- GaAl₂Se₃ (space group P3̄1m, #162), element: Se: r²SCAN+rVV10 surface selenium vacancy formation energy 3.57 eV
- ThHf₂Se₆ (space group P3̄1m, #162), element: Se: r²SCAN+rVV10 surface selenium vacancy formation energy 4.23 eV
- AlSe (space group P6₃/mmc, #194), element: Se: r²SCAN+rVV10 surface selenium vacancy formation energy 3.68 eV
- ThSe₂ (space group P3̄m1, #164), element: Se: r²SCAN+rVV10 surface selenium vacancy formation energy 4.83 eV